Compound  Case  Theory  Effective coordination number of F  Mean bond length of F [Å]
tetragonal (P42/nmc) HfO2 with Sc on 3.12% of the cation sites and F on 1.56% of the anion sites  stress-free, one quasi-random Hf31ScO63F cell  r2SCAN+rVV10  2.7  2.191